Calculated properties

GGA-PBEsol predicts that MgSc3In (space group No. 63) has a density of states within about 0.2 eV of the Fermi level of 1.215 states/eV per atom.

r²SCAN predicts that the TiCu3O4 (010) surface (space group No. 8) (slab thickness = 4.4 Å) has a density of states within about 0.2 eV of the Fermi level of 0.552 states/eV per atom.

GGA-PBEsol predicts that the (101) surface of CoGe2 (space group I4/mcm) (5.6 Å film) has a density of states within about 0.2 eV of the Fermi level of 0.571 states/eV per atom.

r²SCAN predicts that the Ti3CoZn2 (101) surface (space group No. 123) (slab thickness = 11.5 Å) (remark: doubtful) has a density of states within about 0.2 eV of the Fermi level of 0.617 states/eV per atom and a spin polarisation near the Fermi level of 3.72 %.

r²SCAN gives the (001) surface of Hf4AuS8 (space group F-43m) (15.6 Å film) a density of states within about 0.2 eV of the Fermi level of 0.298 states/eV per atom.

r2SCAN-L gives Ta3W4Cr (space group P4/mmm) a density of states within about 0.2 eV of the Fermi level of 0.512 states/eV per atom.

r²SCAN gives a (100) film of Ca3Mg2Zn2 (about 11 Å thick (on the ordered crystal's own axes)) a density of states within about 0.2 eV of the Fermi level of 0.761 states/eV per atom.

GGA-PBEsol predicts that the Ti5AlPb2 (101) surface (space group No. 140) (slab thickness = 11.6 Å) has a density of states within about 0.2 eV of the Fermi level of 1.297 states/eV per atom.